With r²SCAN+rVV10, we obtain for the reaction O-[C5H13O2Si]* + Ru(EtCp)2 → O-Ru(EtCp)* + [C5H13O2Si]EtCp (Ru(EtCp)2 = bis(ethylcyclopentadienyl)ruthenium) at a full inhibitor layer of trimethoxy(propyl)silane (bound by Si(nPr)(OMe)3 + H* → SiC5H13O2* + CH4O; 2.8 per nm²), less one molecule per cell, on a-SiO2 (4.1 OH/nm²) (1.45 nm² cell) (remark: not checked against measurements; from a constrained structure, not a true saddle; one patch of a glass that a learned potential made; the slab has a lower form) an apparent barrier (transition state vs. separated reactants) of 4.36 eV and an activation energy from the adsorbed state of 5.20 eV.